First-principles data

[r²SCAN] La3Mn4Sn4 (space group Immm, no. 71), (001) surface, top layer half a plane of LaSn2, then La: shift of the outer La atoms toward the vacuum, relative to the slab midplane = 0.01 angstrom, shift of the outer Sn atoms toward the vacuum, relative to the slab midplane = -0.14 angstrom
[HSE] monoclinic hafnium(IV) oxide, scandium dopant on a hafnium site complexed with the fluorine interstitial (remark: the host may rearrange around Sc_Hf–F_i(-1); Sc_Hf–F_i can rearrange into a lower defect): spin magnetic moment in the -1 charge state = 1 μB